With DD-PBE0 on HSE06 geometries, we obtain for a boron interstitial in zinc-blende boron nitride (charge 0, spin 1/2, about C2v symmetry, nucleus: B with 4 N at 1.52 to 1.57 Å, 4.51 Å from the atom with the most spin, mean of 4 alike) a ¹¹B Fermi contact term A$_{iso}$ of 5.28 MHz, a ¹¹B anisotropic hyperfine constant b (A∥ = a + 2b) of 0.70 MHz, a C$_Q$(¹¹B) of 0.23 MHz and a spin density integrated over the atom's Voronoi cell of 0.005 electrons. With DD-PBE0 on HSE06 geometries, we obtain for boron incorporated on the silicon sublattice paired with boron incorporated on the silicon sublattice in β-silicon nitride (charge -1, spin 1/2, about Cs symmetry, nucleus: B with 4 N at 1.56 to 1.73 Å, part of the defect, 1.73 Å from the atom with the most spin) a ¹¹B Fermi contact term A$_{iso}$ of -16.8 MHz, a ¹¹B anisotropic hyperfine constant b (A∥ = a + 2b) of 1.85 MHz, a C$_Q$(¹¹B) of 0.82 MHz and a spin density integrated over the atom's Voronoi cell of -0.011 electrons.